Simulation summary

Formula & Symmetry & Case & Theory & V/N [Å³/atom] \\
\hline
Nb2Ag & Fmmm & - & PBEsol & 17.1 \\
Al$_{2}$Be$_{8}$CoIr & P$\bar{4}$m2 & under 3 GPa pressure & PET-MAD-S 1.6 (machine-learned potential) & 8.9 \\